| compound | space group | case | functional | result |
|---|---|---|---|---|
| Y3PbC | Pm-3m | - | PBEsol | near-Fermi-level density of states (DOS, window half-width ≈ 0.2 eV) 0.447 states/eV per atom; Hill shear modulus 63.87 GPa; Young's modulus (Voigt–Reuss–Hill average) 153.1 GPa; elastic stiffness c11 185.2 GPa; elastic stiffness c12 34.48 GPa; elastic stiffness c44 57.16 GPa |
| Ag1 Bi1 Br6 Li2 | R3, rhombohedral | in the unit cell of Li2AgBiCl6 | PBEsol | static k value 11.5 |